1. SrPdAgSi2 (I-4m2), (100) surface, 8.7 Å film: LDA (remark: doubtful: it includes the strain energy of another functional's geometry) surface energy 1.18 J/m²
2. (0001)-oriented TaCo3 surface (P63/mmc, hexagonal), 6.2 Å thin film: GGA-PBEsol mean distance to the nearest neighbour 2.489 Å, distance between the film's outermost nuclei 4.077 Å, shortest distance between two atoms 2.469 Å
3. ordered Na0.8Li0.2I (Immm, orthorhombic): optPBE-vdW calculated widest gap near the Fermi level 3.800 eV, calculated gap between filled and empty levels 3.800 eV
4. ZrNH (F-43m): LDA calculated smallest direct gap 1.701 eV
5. (311)-oriented fluorite CaF2 surface, 8.2 Å thin film: GGA-PBEsol calculated band gap 5.64 eV; vs experiment: bulk CaF2 (Fm-3m): band gap = 12.5 eV
6. LaPdGaAl (R3m, rhombohedral), Ge_Ga, site fraction 1/8: PET-OMAD-S (machine-learned potential) substitution energy -0.47 eV
7. GaAl5P6 (P31m, trigonal), O_P (site 2 of 3), site fraction 1/18: r2SCAN+D3(BJ)-ATM substitution energy -1.00 eV
8. Mg5In (Cmmm, orthorhombic), neutral Va_Mg (site 3 of 3), indium-rich, 36 atoms/cell: r²SCAN formation energy 0.75 eV
9. (100)-oriented TiTa surface (P4/nmm, tetragonal), 14.7 Å thin film: GGA-PBEsol work function 3.65 eV
10. (110)-oriented Mn2CoSb surface (F-43m, cubic), 4.2 Å thin film: HSE work function 3.86 eV
11. In2Sb2Se3Te3 (P1): HISS density of states within about 0.2 eV of the Fermi level 0.159 states/eV per atom
12. CsO3Cl (R3m, rhombohedral), S_Cl, site fraction 1/7: GGA-PBEsol net spin moment of the cell 1 μB, largest spin moment on one atom 0.207 μB